| formula | space group | case | method | remark | result |
|---|---|---|---|---|---|
| YAuBi2 | P4/nmm | - | HSEsol | - | calculated bandgap 0.00 eV |
| Si3Ge2Sn | Cm | (010) surface, hydrogen-terminated film, 6.0 Å thick | sX-LDA | - | calculated minimum direct band gap 1.637 eV |
| C14 Laves phase KAg2 | - | La on the K site (LaK), on 1 of 12 sublattice sites | r²SCAN | - | cell parameter a 5.827 angstrom; unit cell dimension c 9.823 angstrom; average nearest-neighbor distance at the 16-coordinate dopant site 3.459 angstrom; ΔV/V (per-atom volumes) -0.054 % |
| MnCdAl4O8 | F-43m | - | GGA-PBEsol | - | magnetic moment 0.36 μB per atom |
| Y3IrNi2Al3 | P-62m | - | BLYP | doubtful: it includes the strain energy of another functional's geometry | formation enthalpy -0.79 eV per atom |
| HfPt2S2Se4 | C2/m | 2D form, thickness 1 layer | HSE06+D3 | - | E_vac − E_CBM 4.33 eV |
| Ta5NbW6 | Immm | (001) surface, 13.6 Å thin film | HSE06 | - | calculated bandgap 0.00 eV |
| Ag2Cr2SiS6 | C2/m | (010) surface, 5.1 Å film | HSE06 | not the ground state | VBM depth below vacuum 5.30 eV |
| Ba2Au3InGa4 | P-4m2 | neutral Ga on the Au site (GaAu) (4-fold site), vs. pure elements, 30 atoms/cell | r2SCAN+SOC | doubtful: it includes the strain energy of another functional's geometry | energy of formation 0.21 eV |
| ordered YTe0.5Se0.5 | P4mm | (110) surface, 5.8 Å thin film | WC | doubtful: it includes the strain energy of another functional's geometry | E_surf 0.41 J m-2 |
| Cs2SnHgBr6 | R-3 | - | GGA-PBEsol | - | cell parameter a 7.999 angstrom; unit cell dimension c 19.34 angstrom |
| Cd3S2Se | P63mc | (10-10) surface, 10.9 Å film | HSE06 | - | calculated bandgap 2.17 eV |
| TiPt3S3Te3Se2 | Cm | - | vdW-DF | - | calculated bandgap 0.00 eV |
| β-antimony trioxide | - | (001) surface, 8.1 Å thin film | r²SCAN | - | E_vac − E_CBM 3.42 eV |
| NiYb | Pnma | (010) surface, 7.8 Å thin film | PET-OMat-S (machine-learned potential) | - | E_surf 1.30 J m-2 |
| CdHg4S2Se3 | Imm2 | - | Stillinger-Weber (force field) | - | lowest ω_opt(Γ) (< 0 if imaginary) 39.98 1/cm |